Formula & Functional & Remark & Result \\
\hline
tetragonal zirconium dihydride (101)/hexagonal barium nickelate (101̄0) stack & r2SCAN+rVV10 & this method failed a lab check: work of separation & work of separation 2.97 J/m² \\
monoclinic TiO(001) deposited on fcc Cu(100) & r2SCAN+rVV10 & - & work of separation 2.28 J/m²; shortest distance across 2.07 Å; contact potential -1.74 eV \\
Pbam Bi2Al4O9(100) on P42/mnm CoF2(100), fit 2 & r2SCAN+rVV10 & - & work of separation 0.220 J/m²; shortest distance across 2.85 Å; interface dipole -0.300 eV \\
cubic NiAl(110) deposited on cubic BaNbO$_{3}$(110) & r2SCAN+rVV10 & - & work of separation 1.51 J/m²; shortest distance across 1.82 Å; contact potential 1.86 eV \\